Simulation summary

compound	symmetry	case	theory	remark	result
zircon (ZrSiO4)	-	N at the O position (N(O)), charge +3, spin 1, about C1 symmetry, nucleus: Si with 4 O at 1.58 to 1.77 Å, 2.41 Å from the atom with the most spin	DD-PBE0 on HSE06 geometries	this charge is never the stable one; a lower, rearranged state exists; the isotropic part lacks core polarization	²⁹Si isotropic hyperfine coupling constant -21.3 MHz; ²⁹Si dipolar hyperfine coupling T (A∥ = a_iso + 2T) -2.37 MHz
amorphous indium-zinc oxide (2:1 In:Zn)	-	O atom (neighbours In at 2.17 Å (which has 5 O), In at 2.18 Å (4 O), In at 2.26 Å (6 O), In at 2.30 Å (6 O); 3.77 Å from the defect) at an O vacancy (charge 0; the missing O was bonded to 2 In and 1 Zn; nearest metals In at 1.5 Å, In at 1.9 Å, Zn at 2.1 Å, Zn at 3.6 Å and In at 3.6 Å)	r²SCAN	such values missed their lab check; a learned potential made the glass; includes a lasting rearrangement of the glass	¹⁷O quadrupole coupling C_Q (eQV_zz/h) -1.47 MHz; quadrupole asymmetry parameter η 0.29
orthorhombic HfO2	Pca21	pair made of Si at the Hf position and Ta at the Hf position (Si(Hf)–Ta(Hf)), charge -2, spin 1/2, about C1 symmetry, nucleus: Ta with 7 O at 1.99 to 2.34 Å, part of the defect and with the most spin	DD-PBE0 on HSE06 geometries	the electron may be partly the host's own	integrated spin magnetization in the atom's Voronoi volume 0.708 electrons
diamond-cubic Ge	-	In–vacancy pair (In(Ge)–V(Ge)), net spin 1 μB at charge 0 and 0 μB at charge -1	HISS	it has rearranged away from the named sites; the spin is unsure; such values missed their lab check	relaxation energy in charge state 0, from the equilibrium geometry of charge state -1 0.03 eV; Huang–Rhys factor in charge state 0, starting from the geometry of charge state -1 1.7; effective vibrational energy ħΩ of the charge 0 state along the 0/-1 configuration coordinate 17 meV; relaxation energy in charge state -1, from the equilibrium geometry of charge state 0 0.03 eV; Huang–Rhys factor in charge state -1, starting from the geometry of charge state 0 1.7; effective vibrational energy ħΩ of the charge -1 state along the 0/-1 configuration coordinate 17 meV
diamond cubic Si	Fd-3m	As on Si's site next to S on Si's site, charge 0, spin 1/2, about Cs symmetry, nucleus: S with 3 Si at 2.28 to 2.31 Å, part of the defect, 2.3 Å from the atom with the most spin	HSE	the cell is far too small for this state; the isotropic part lacks core polarization	³³S HFC tensor principal component (smallest in magnitude) 159 MHz; ³³S principal hyperfine coupling constant of intermediate magnitude 160 MHz; largest-magnitude principal value of the ³³S hyperfine tensor 165 MHz
Si3H8* → SiH3SiHSiH3* + H* on Si-terminated IrSi(011) (b < a < c) with 5.1 F nm⁻² preadsorbed	-	1.57 nm² cell	harmonic transition-state theory on optB88-vdW//rev-vdW-DF2	the same calculation in rev-vdW-DF2 missed its lab check on clean surfaces' barriers; a bond is so stretched that an adsorbate may be little more than its pieces; an adsorbed state may be short-lived; the saddle is mainly another motion than the bond's breaking	log₁₀(k_−1/s⁻¹), reverse step, per site with θ = 1 for each reacting adsorbate, T = 300 °C 0.7
3C-GaP	-	pair made of Cd at the Ga position and a P vacancy (Cd(Ga)–V(P)), in its lowest form at each charge	HSE	the spin is unsure; not checked against measurements	relaxation volume of the defect with charge -2, electron chemical potential at the VBM -13.5 Å^3; relaxation volume at charge -2, Fermi level at the bottom of the conduction band -7.1 Å^3; (dE_f/dε_∥)_min over orientations, (001) biaxial strain, tension positive, q = -2, EF = E_VBM 9 meV/%; upper bound over defect orientations of the formation energy change per unit tensile biaxial strain in the (001) plane, charge -2, Fermi level at VBM 236 meV/%; dE_f/dε for uniaxial stress ∥ [110] (ε > 0 in tension, q = -2, EF = E_VBM, min. over orientations) -25 meV/%; max. dE_f/dε over orientations (uniaxial stress ∥ [110], tensile ε > 0, q = -2, EF = E_VBM) 131 meV/%
non-crystalline SiOₓ of composition x = 1.75 (Si40O70 cell)	-	reaction Si-O + H2 → Si-H + H-O of one molecule with one Si-O bond, at one 1.63 Å bond picked for a low product, with the attacked Si bonded to 4 O, and the leaving O to 2 Si at an angle of 139° to the bond	rev-vdW-DF2 on r2SCAN+rVV10 geometries	barely checked against measurements; the glass is a bond-switching model; probably about 0.2 eV too low, to judge by coupled cluster on molecules	ΔE‡ (relative to the separated gas molecule and glass) 2.26 eV; E_act with respect to the molecule's most favorable state next to the bond 2.36 eV
α-cristobalite SiO2(101) with 4.9 single silanols per nm²	-	reaction O-GaMe2* + OH → O-GaMe(CH2)* + H2O (hydrogen abstraction by a radical; following O-H* + GaMe3 → O-GaMe2* + CH4; the grafted Ga is bonded to one O and one OH of the surface), 1.63 nm² cell	r2SCAN+rVV10	the saddle may be that of another motion; charges from the smooth valence density	Bader charge on the reacting C atom in the transition state -0.36 e; Bader charge on the reacting H atom in the transition state 0.05 e; Bader charge on the reacting O atom in the transition state -0.67 e
wurtzite GaN	-	pair made of Cd at the Ga position and P at the N position (Cd(Ga)–P(N)), charge 0, spin 1/2, about Cs symmetry, nucleus: Ga with 4 N at 1.92 to 1.96 Å, 5.04 Å from the atom with the most spin, mean of 2 alike	DD-PBE0 on HSE06 geometries	-	CQ(⁶⁹Ga) 8.88 MHz; integrated spin magnetization in the atom's Voronoi volume 0.004 electrons
zinc-blende AlAs	F-43m	vacancy on As's site, charge +3	PBEsol (partly with r2SCAN force constants) + T-matrix	not checked against measurements; the defect's scattering is probably a little low; a charged defect's resonance can depend on the cell's size; a lower structure may have been missed; this charge state may not be the stable one	lowest frequency of resonant phonon scattering, identified from phase shifts, sharp or broad 4.4 THz
rutile TiO2	P42/mnm	Tc at the Ti position (Tc(Ti)), charge -1, spin 1, about D2h symmetry, nucleus: O with 2 Ti at 1.94 to 1.95 Å and 1 Tc at 2.00 Å, 2.0 Å from the atom with the most spin, mean of 2 alike	HSE	-	isotropic hyperfine parameter a for ¹⁷O 3.42 MHz; ¹⁷O anisotropic hfi parameter (A∥ − a)/2 1.86 MHz; ¹⁷O CQ -2.43 MHz; η 0.77; integrated spin magnetization in the atom's Voronoi volume 0.065 electrons; atomic s spin population ρs (PAW sphere) -0.001 electrons
perovskite CaTiO3 with 4 K for Ca and 4 Ta for Ti in 8 formula units	-	one quasi-random cell, stress-free, space group P1	r2SCAN+rVV10	not checked against measurements	CN_eff(K) 10.9; largest K displacement magnitude u_max from ideal positions 0.10 angstrom; mean titanium–ligand distance 1.949 angstrom; shortest bond distance involving titanium 1.813 angstrom; CN_eff(Ti) 5.6; largest Ti displacement magnitude u_max from ideal positions 0.13 angstrom
the reaction BH2* → BH* + H* on Pt(111)	-	-	rev-vdW-DF2	not checked against measurements	reaction energy with each species adsorbed separately -0.72 eV
bimolecular gas-phase exchange InH(CH3)2 + SiH4 → InH2(CH3) + SiH3CH3	-	-	transition-state theory with Eckart tunneling on CCSD(T)//ωB97X-D3(BJ)	not checked against measurements; its basis overbinds saddles with such heavy atoms, so the barrier is probably too low	base-10 logarithm of the limiting high-pressure rate constant k∞ in cm³ molecule⁻¹ s⁻¹ at 100 °C -31.2; base-10 logarithm of the limiting high-pressure rate constant k∞ in cm³ molecule⁻¹ s⁻¹ at 200 °C -27.5; base-10 logarithm of the limiting high-pressure rate constant k∞ in cm³ molecule⁻¹ s⁻¹ at 300 °C -25.0; base-10 logarithm of the limiting high-pressure rate constant k∞ in cm³ molecule⁻¹ s⁻¹ at 400 °C -23.2
BH2 adsorbed on the Mo(321) surface precovered with 7.2 × 10^14 Cl atoms/cm²	-	1.11 nm² cell	RPBE//rev-vdW-DF2	the same calculation in rev-vdW-DF2 missed its lab check on clean surfaces; the layer rearranges into a higher form than its reference, and a lower one may exist	reaction energy of formation from gaseous BH3 and gaseous H2 -1.54 eV; weakening of adsorption relative to the clean surface (positive if weaker) 0.77 eV